## perovskite BaZrO3 with 4 Hf for Zr in 8 formula units, one quasi-random cell, stress-free, space group P42/mmc, pseudocubic axes a ≤ b ≤ c
PBEsol on r2SCAN+rVV10 geometries results
remark: not checked against measurements
mean Born effective charge of Hf along a: 5.93 e
mean Born effective charge of Hf along b: 5.93 e
mean Born effective charge of Hf along c: 5.93 e
mean Born effective charge of O along a: -2.91 e
mean Born effective charge of O along b: -2.91 e
mean Born effective charge of O along c: -2.91 e